Simulation summary

We ran rev-vdW-DF2 on NH3 adsorbed on Rh(211) (remark: this method missed its lab check) and found that its adsorption energy (negative if bound) is -1.21 eV. When CH3CHCH2 adsorbed on Si-terminated IrSi(011) (axes b < a < c) is calculated with RPBE//rev-vdW-DF2 (remark: the same calculation in rev-vdW-DF2 missed its lab check), the adsorption energy (negative if bound) is -0.24 eV and the formation energy (against CH4(g) and H2(g)) is 2.80 eV. We ran r2SCAN+rVV10 on OH adsorbed on dried amorphous SiO2, with strained, exposed Si and 1.4 free OH per nm² (undissociated, 0.69 molecules/nm²) (remark: this method missed its lab check; one small patch, and a learned potential made the glass; the surface is metastable, as it has a lower form) and found that its adsorption energy (negative if bound) is -1.95 eV. We ran ωB97M-V//r2SCAN+rVV10 on MeOH adsorbed on Ge(100)-(2×1), with one Cl on each dimer atom (undissociated, 0.78 molecules/nm²) (remark: not checked against measurements) and found that its adsorption energy (negative if bound) is -0.44 eV. When Mo(CO)6/anatase-TiO2(101), clean surface (undissociated, 0.86 molecules/nm²) is calculated with RPA+rSE@PBEsol//r2SCAN+rVV10 (remark: not checked against measurements), the adsorption energy (negative if bound) is -0.94 eV. When Al(N(CH3)2)3* on Al/Rh-terminated RhAl(110) is calculated with rev-vdW-DF2 (remark: this method missed its lab check), the adsorption energy (negative if bound) is -2.69 eV and the formation energy (against Al(s), CH4(g), NH3(g) and H2(g)) is 2.28 eV. When NF3 adsorbed at the bare (110) facet of NiAl (undissociated, 1.08 molecules/nm²) is calculated with r2SCAN+rVV10 (remark: this method missed its lab check; at best metastable, as a reacted form is lower in r2SCAN+rVV10), the adsorption energy (negative if bound) is -0.17 eV. When MeNH2 adsorbed on amorphous HfO2 with 6.7 OH per nm² (undissociated, 0.84 molecules/nm²) is calculated with RPA@PBEsol//r2SCAN+rVV10 (remark: not checked against measurements; one small patch, and a learned potential made the glass), the adsorption energy (negative if bound) is -1.11 eV. When SiHBr3 on tetragonal MoSi2(112) with Si termination is calculated with rev-vdW-DF2 (remark: this method missed its lab check), the adsorption energy (negative if bound) is -0.51 eV and the formation energy (against HBr(g), SiH4(g) and H2(g)) is -2.80 eV. When SiBr3N(CH3)2 on tetragonal WSi2(112) with Si termination is calculated with optB88-vdW//rev-vdW-DF2 (remark: the same calculation in rev-vdW-DF2 missed its lab check), the adsorption energy (negative if bound) is -1.13 eV and the formation energy (against CH4(g), NH3(g), SiH4(g), HBr(g) and H2(g)) is -2.20 eV. When NEt3 adsorbed on amorphous Si2N2O with 1.7 NH2, 3.4 OH and 3.4 NH per nm² (coverage 0.85 per nm², intact) is calculated with r2SCAN+rVV10 (remark: not checked against measurements; one small patch, and a learned potential made the glass; the surface is metastable, as it has a lower form), the adsorption energy (negative if bound) is -0.86 eV. We ran r2SCAN+rVV10 on W(CO)6 adsorbed on bare Si(100), with buckled dimers (p(2×2)) (coverage 0.85 per nm², intact) (remark: this method missed its lab check; at best metastable, as a reacted form is lower in r2SCAN+rVV10) and found that its adsorption energy (negative if bound) is -0.74 eV. We ran rev-vdW-DF2 on CuCl adsorbed on the Cu (111) facet (remark: this method missed its lab check) and found that its adsorption energy (negative if bound) is -2.44 eV and its formation energy (against Cu(s), HCl(g) and H2(g)) is -0.35 eV. We ran vdW-DF2 on PH3 adsorbed on TiN(111) with a full monolayer of NH at the next N lattice sites (undissociated, 1.08 molecules/nm²) (remark: not checked against measurements; an idealized termination) and found that its adsorption energy (negative if bound) is -0.21 eV. When CO adsorbed on hydroxylated hexagonal La2O3(0001), with 10.0 OH per nm² (coverage 0.83 per nm², intact) is calculated with r2SCAN+rVV10 (remark: not checked against measurements; one of several forms of this termination; the surface is metastable, as it has a lower form), the adsorption energy (negative if bound) is -0.32 eV. When SiH4 adsorbed at the bare (110) facet of InP (undissociated, 0.68 molecules/nm²) is calculated with ωB97M-V//r2SCAN+rVV10 (remark: the same calculation in r2SCAN+rVV10 missed its lab check), the adsorption energy (negative if bound) is -0.40 eV. We ran rev-vdW-DF2//r2SCAN+rVV10 on AlMe2Cl adsorbed on GaN(0001), with OH on three in four of the top Ga atoms and H2O on the rest (undissociated, 0.95 molecules/nm²) (remark: not checked against measurements; the slab has an unscreened polarization field; counts from the monomer, though the vapour can be largely dimers; the surface is metastable, as it has a lower form) and found that its adsorption energy (negative if bound) is -1.49 eV. When SiMe3(NHSiMe3) adsorbed on a free monolayer of MoS2 (undissociated, 0.72 molecules/nm²) is calculated with ωB97M-V//r2SCAN+rVV10 (remark: not checked against measurements), the adsorption energy (negative if bound) is -0.65 eV. When (benzene)(1,3-cyclohexadiene)ruthenium adsorbed on β-Si3N4(0001) with 6.0 NH2 and 6.0 NH per nm² (undissociated, 0.67 molecules/nm²) is calculated with ωB97M-V//r2SCAN+rVV10 (remark: not checked against measurements), the adsorption energy (negative if bound) is -0.76 eV. When CO/C54-TiSi2(111) (Si-terminated) is calculated with r2SCAN+rVV10//rev-vdW-DF2 (remark: the same calculation in rev-vdW-DF2 missed its lab check), the adsorption energy (negative if bound) is -1.37 eV and the formation energy (against CH4(g), H2O(g) and H2(g)) is 1.70 eV. We ran RPBE-D3//r2SCAN+rVV10 on HNMe2 adsorbed on bare In0.5Ga0.5As(110) (coverage 0.69 per nm², intact) (remark: the same calculation in r2SCAN+rVV10 missed its lab check; the alloy is an ordered stand-in) and found that its adsorption energy (negative if bound) is -1.20 eV. When atomic Cl adsorbed on Ru(0001) precovered with 11.8 O per nm² (1.02 nm² cell) is calculated with rev-vdW-DF2 (remark: this method missed its lab check on clean surfaces), the adsorption energy (negative if bound) is -2.90 eV and the change in adsorption energy from the clean surface (positive if weaker) is 1.13 eV. When CH3CH2CH3 adsorbed on Al/Sc-terminated Al3Sc(111) is calculated with rev-vdW-DF2 (remark: this method missed its lab check), the adsorption energy (negative if bound) is -0.39 eV and the formation energy (against CH4(g) and H2(g)) is 0.94 eV. When HCN(ads) on NiSi(111) with Ni/Si termination is calculated with r2SCAN+rVV10//rev-vdW-DF2 (remark: the same calculation in rev-vdW-DF2 missed its lab check), the adsorption energy (negative if bound) is -2.41 eV and the formation energy (against CH4(g), NH3(g) and H2(g)) is 1.17 eV.